{"compound": "K2UZr2Se6", "space_group": "C2/m", "method": "r²SCAN+rVV10", "3p orbital population per K atom (occupied states)": 6.0, "centroid of the occupied K 3p PDOS (E_F = 0) [eV]": -15.23, "6d orbital population per U atom (occupied states)": 2.3, "5f orbital population per U atom (occupied states)": 3.0, "centroid of the occupied U 5f PDOS (E_F = 0) [eV]": -1.01, "4d orbital population per Zr atom (occupied states)": 2.7}